crystal & symmetry & case & theory & Sn isomer shift relative to CaSnO₃ or SnO₂ [mm/s] & QS(Sn) [mm/s] & principal EFG component Vzz at the Sn site [×10²¹ V/m²] & EFG asymmetry (Sn) \\
\hline
SnIn₃Au₈ & Cm & 119Sn Mössbauer spectrum & r2SCAN & 2.17 & -0.36 & 4.09 & 0.62 \\
Sn₂Au₂Ba & I4/mmm & 119Sn Mössbauer spectrum & r2SCAN & 2.24 & 1.07 & -12.9 & 0.00 \\
SnGaBa & P6₃/mmc & 119Sn Mössbauer spectrum & r2SCAN & 1.95 & 0.57 & -6.87 & 0.00 \\
Sn₄RhMg & I4/mcm & 119Sn Mössbauer spectrum & r2SCAN & 2.35 & 0.52 & -5.88 & 0.62 \\
Sn₂TiRbCl₈ & P1̄ & 119Sn Mössbauer spectrum & r2SCAN+rVV10 & 4.01 & 0.85 & -10.3 & 0.13 \\
Sn₂Pd₂Li & P3̄m1 & 119Sn Mössbauer spectrum & r2SCAN & 1.79 & 1.12 & -13.5 & 0.00 \\
BiSn₂In₈ & C2/m & 119Sn Mössbauer spectrum & r2SCAN & 2.63 & 0.50 & -6.06 & 0.13 \\
Ca2Mg6Sn3 & P-62m & 119Sn Mössbauer spectrum & r2SCAN & 1.91 & -0.56 & 6.35 & 0.59 \\
Sn₂Ni₄Mg₃ & P3̄m1 & 119Sn Mössbauer spectrum & r2SCAN & 1.44 & -0.34 & 4.07 & 0.00 \\
CdFeSnP₃O₁₂ & R3c & 119Sn Mössbauer spectrum & r2SCAN & -0.29 & -0.05 & 0.60 & 0.00 \\
Sn₂Mg₃O₇ & Cmc2₁ & 119Sn Mössbauer spectrum & r2SCAN & 0.11 & -0.38 & 4.08 & 0.86 \\
Sr3Al4Sn2 & P-62m & 119Sn Mössbauer spectrum & r2SCAN & 2.05 & 2.12 & -25.6 & 0.00 \\
Sn₂FeSc₆ & P6̄2m & 119Sn Mössbauer spectrum & r2SCAN & 1.76 & -0.43 & 5.13 & 0.00 \\
Sn₂InPd₈ & C2/m & 119Sn Mössbauer spectrum & r2SCAN & 1.57 & -0.86 & 9.18 & 0.91 \\
SnY₄Ge₂ & I4̄2d & 119Sn Mössbauer spectrum & r2SCAN & 1.83 & -0.64 & 7.75 & 0.00 \\
SnVY & P4/nmm & 119Sn Mössbauer spectrum & r2SCAN & 1.70 & -0.22 & 2.60 & 0.00 \\
SnGa₂Ti₃ & Cmmm & 119Sn Mössbauer spectrum & r2SCAN & 1.64 & 1.39 & -16.8 & 0.13 \\
Sn₂IrLa₅ & Pbam & 119Sn Mössbauer spectrum & r2SCAN & 1.86 & -0.41 & 4.95 & 0.15 \\
SrSn₂Br₆·5H₂O & C2/c & 119Sn Mössbauer spectrum & r2SCAN+rVV10 & 3.93 & 0.62 & -7.31 & 0.37 \\
SnIn₂Ba & P2₁/m & 119Sn Mössbauer spectrum & r2SCAN & 2.06 & -0.38 & 4.62 & 0.10 \\
CaNi2Sn & R-3m & 119Sn Mössbauer spectrum & r2SCAN & 1.53 & -2.00 & 24.1 & 0.00 \\
SnH₂F₂ & P2₁ & 119Sn Mössbauer spectrum & r2SCAN+rVV10 & 3.32 & 2.04 & -24.5 & 0.16 \\
SnTlK₂Br₆ & P2₁/c & 119Sn Mössbauer spectrum & r2SCAN+rVV10 & 2.88 & -0.12 & 1.42 & 0.38 \\
SnCdK₂ & Cmcm & 119Sn Mössbauer spectrum & r2SCAN & 2.07 & 0.45 & -4.95 & 0.77 \\